When orthorhombic Ti₂V₃P₅ (space group Cmcm, no. 63) is calculated with r2SCAN+rVV10, the largest atomic moment is 1.36 μB, the magnetisation is 0.00 T and the size of the spin polarisation at Fermi level is 0.00 %.